Simulation summary

Crystal & Symmetry & Method & Remark & Total magnetic moment per atom [Bohr magnetons per atom] \\
\hline
Co$_{2}$CuAl$_{2}$ & R$\bar{3}$m & DFT-PBE & doubtful & 0.51 \\